Computed values

r²SCAN predicts that the MoTa–amorphous HfO2 interface (remark: a learned potential made the glass) has an electrode work function (WF) after interface cleavage of 4.040 eV and an unrelaxed interfacial separation energy per unit area of 2.976 J/m2.
r2SCAN+rVV10 gives P63/mmc MoTe2(0001) on P-3m1 Mg3Nb6O11(0001) a W_sep of 0.73 J/m2, a shortest interatomic distance across the interface of 2.92 Å and an interfacial dipole shift of 0.90 eV.
r2SCAN+rVV10 with HSE06 band edges gives orthorhombic Ba2ZnBi2 (010) grown on cubic MgS (100) a band offset VBM(Ba2ZnBi2) − VBM(MgS) of 2.69 eV and a band offset CBM(Ba2ZnBi2) − CBM(MgS) of -1.12 eV.
r²SCAN gives the largely disordered CrMg–amorphous Al2O3 interface, with 2 O/nm² at the interface (remark: a learned potential made the glass) an electrode work function (WF) after interface cleavage of 3.546 eV and an unrelaxed interfacial separation energy per unit area of 2.772 J/m2.
r2SCAN+rVV10 with HSE06 band edges predicts that tetragonal AlInP2 (100) [zincblende (110)] grown on tetragonal ZnGeAs2 (110) (remark: not checked against measurements) has a band offset VBM(AlInP2) − VBM(ZnGeAs2) of -0.78 eV and a band offset CBM(AlInP2) − CBM(ZnGeAs2) of 0.38 eV.
r²SCAN predicts that largely disordered La3Ti on amorphous Al2O3 with 4.5 O/nm² between them (remark: a learned potential made the glass) has an electrode work function (WF) after interface cleavage of 2.726 eV.
r2SCAN with hybrid band edges gives an amorphous Ti0.8Zr0.2O2/SiGe3 gate stack (remark: a learned potential made the glass; this method failed its lab check) a ΔE_c (Ti0.8Zr0.2O2 minus SiGe3) of 0.874 eV and a ΔE_v (barrier for holes from SiGe3 into Ti0.8Zr0.2O2) of 3.089 eV.
r2SCAN+rVV10 with HSE06 band edges predicts that SiO2 (110) (I-42d) grown on monoclinic Gd3BiO3 (001) (remark: 4f levels left out) has a band offset VBM(SiO2) − VBM(Gd3BiO3) of -6.12 eV and a band offset CBM(SiO2) − CBM(Gd3BiO3) of 1.09 eV.
dielectric-dependent PBE0 gives an amorphous SiSnO4/4H-SiC gate stack (remark: a learned potential made the glass) a computed energy gap of the insulator of 5.559 eV.
r2SCAN with HSE06 band edges gives a Ti2N/ZnO (10-10) stack (remark: this method failed its lab check) an n-type barrier height of -0.13 eV and a p-type barrier height of 2.63 eV.
r2SCAN+rVV10 with HSE06 band edges gives polar orthorhombic hafnia-type ZrO2 (100) covered by RuAl (110) an n-type barrier height of 1.65 eV.
r2SCAN+rVV10 with dielectric-dependent hybrid r2SCAN band edges gives tetragonal ZnSnP2 (110) grown on zinc-blende BeTe (110) (remark: not checked against measurements) a band offset VBM(ZnSnP2) − VBM(BeTe) of 0.03 eV and a band offset CBM(ZnSnP2) − CBM(BeTe) of -0.91 eV.